DFT results

Within r2SCAN0, trigonal BeNa$_2$GeAs$_2$ [P3m1] is found to have a theoretical smallest direct gap of 2.712 eV and a 50th-percentile optical transition energy of 5.082 eV. Within SCAN+rVV10, trigonal Hf$_3$B$_2$N [P$\bar{3}$m1] (+2.4% uniaxial strain along [0001], other dimensions held) is found to have a density of states N(E) averaged over approximately E$_F$ ± 0.2 eV of 0.310 states/eV per atom. hexagonal intermetallic PtNi$_7$ [P$\bar{6}$m2] was studied in LDA, where its total magnetic moment per atom equals 0.59 μB/atom. orthorhombic SnAg$_2$SSe$_2$ [Cmc2$_1$] was studied in SOGGA, where its enthalpy of formation equals -0.18 eV atom⁻¹. Within PBEsol, tetragonal barium cobalt arsenide BaCo$_6$As$_2$ [P4/mmm] (+0.8% biaxial strain in the (001) plane) is found to have a density of states N(E) averaged over approximately E$_F$ ± 0.2 eV of 1.082 states/eV per atom, an electron spin polarization in an energy window around E$_F$ of -27.87 %, a highest spin moment of any atom of 1.743 μB and a mean in-plane stress (negative in compression) of 0.667 GPa. cubic cobalt silver sulfide Co$_2$AgS$_4$ [Fd$\bar{3}$m] was studied in LAK, where its density of states N(E) averaged over approximately E$_F$ ± 0.4 eV equals 0.456 states/eV per atom. Within HSEsol, rhombohedral manganese tungsten oxide Mn$_3$WO$_6$ [R$\bar{3}$] (remark: not the ground state) is found to have a total magnetic moment per atom of 1.50 μB/atom. Within SevenNet-l3i5 (machine-learned potential), hexagonal lanthanum platinum arsenide La$_2$PtAs$_2$ [P6$_3$/mmc] is found to have an enthalpy of formation of -1.40 eV atom⁻¹. tetragonal intermetallic CoCu$_2$Ni$_2$ [I4mm] was studied in PET-OMat-S (machine-learned potential), where its enthalpy of formation equals 0.05 eV atom⁻¹. Within LDA, rhombohedral Ga$_2$In$_3$As$_2$Sb$_3$ [R3m] (remark: doubtful: it includes the strain energy of another functional's geometry) is found to have an enthalpy of formation of -0.09 eV atom⁻¹. Within PBEsol, hexagonal intermetallic URhAl [P$\bar{6}$2m] (+0.75% uniaxial strain along [0001]) is found to have a density of states N(E) averaged over approximately E$_F$ ± 0.2 eV of 1.677 states/eV per atom, an electron spin polarization in an energy window around E$_F$ of 49.98 %, a highest spin moment of any atom of 1.567 μB, a ΔE vs. the undeformed cell of 0.344 meV/atom and a stress along the uniaxial loading direction (positive for tension) of 0.883 GPa. As measured, unstrained URhAl (ZrNiAl type, P-62m) has an ordered moment of 0.94 μB (for U, polarized neutron diffraction). rhombohedral HfZn$_2$SiO$_6$ [R3] was studied in HSE06, where its theoretical bandgap energy equals 5.26 eV.